rhombohedral La$_{2}$Mg$_{3}$N$_{4}$ (lanthanum magnesium nitride) [R$\bar{3}$m]
functional: r2SCAN meta-GGA
calculated minimum direct band gap: 0.84 eV

Mn2FeAlO6 [R3]
functional: r²SCAN+U
atomic volume: 9.8 Å³ per atom

orthorhombic CoGeNS$_{2}$ [Pca2$_{1}$]
functional: r²SCAN+rVV10
crystallographic density D$_{x}$: 4.14 g/cm^3
E$_{hull}$ (compound itself excluded from the hull): 131 meV per atom
E$_{coh}$: 4.28 eV atom⁻¹

V5Si3 [Pnma]
functional: r2SCAN meta-GGA
formation energy: -0.45 eV atom⁻¹
measured: V5Si3 (I4/mcm): formation enthalpy -395 kJ/mol

orthorhombic NiZrSe$_{5}$ (nickel zirconium selenide) [Pmn2$_{1}$]
functional: r²SCAN+rVV10
atomic volume: 21.5 Å³ per atom

Ru2MnAl [Fm-3m], (110) surface
functional: r2SCAN meta-GGA
surface energy per unit area: 2.64 J m-2

(13$\bar{4}$1)-oriented rhombohedral Sc$_{3}$HfIrPt$_{3}$BiSb$_{3}$ surface [R3m]
functional: r2SCAN meta-GGA
remark: may be polar
surface energy per unit area: 1.55 J m-2

tetragonal intermetallic HfV$_{2}$Co [P4/nmm]
functional: r2SCAN meta-GGA
crystallographic density D$_{x}$: 9.47 g/cm^3
E$_{hull}$ (compound itself excluded from the hull): 149 meV per atom
E$_{coh}$: 5.16 eV atom⁻¹
density of states at the Fermi energy: 0.89 per eV per atom

tetragonal MoFe$_{3}$Al$_{6}$Si$_{2}$ (molybdenum iron aluminum silicide) [P4/mmm]
functional: r2SCAN meta-GGA
atomic volume: 13.0 Å³ per atom

orthorhombic Li$_{2}$NiO$_{2}$ (lithium nickel oxide) [Cmc2$_{1}$]
functional: r²SCAN+U
site magnetic moment (max.): 1.68 μB
saturation magnetization: 0.00 T
ferromagnetic stabilization energy relative to the lowest competing magnetic order: -4 meV per magnetic atom

Ca4AuSb3 [C2/m]
functional: r2SCAN meta-GGA
atomic volume: 32.5 Å³ per atom

monoclinic RhGa$_{3}$P$_{2}$ (rhodium gallium phosphide) [Cm]
functional: r²SCAN+rVV10
crystallographic density D$_{x}$: 5.74 g/cm^3
E$_{hull}$ (compound itself excluded from the hull): 49 meV per atom
E$_{coh}$: 4.21 eV atom⁻¹
density of states at the Fermi energy: 0.11 per eV per atom